Calculated properties

4H-SiC, point defect Ba_C, site 2b at 1/3 2/3 0.44 by hybrid DFT (HSE06) (remark: further charges may be stable) → (+4/+3) level relative to the valence band maximum 0.59 eV, (+4/+3) level's depth below the conduction band minimum 2.55 eV, (+2/+1) level relative to the valence band maximum 1.86 eV, (+2/+1) level's depth below the conduction band minimum 1.29 eV, (+1/0) level relative to the valence band maximum 2.03 eV, (+1/0) level's depth below the conduction band minimum 1.11 eV
C4H2Cl2N4O2 (C2/c), N vacancy, site 8f at 0.15 0.16 0.02 by DD-RSH-CAM (remark: further charges may be stable) → (+1/0) level relative to the valence band maximum 3.47 eV, (+1/0) level's depth below the conduction band minimum 1.77 eV, (0/−1) level relative to the valence band maximum 3.83 eV, (0/−1) level's depth below the conduction band minimum 1.41 eV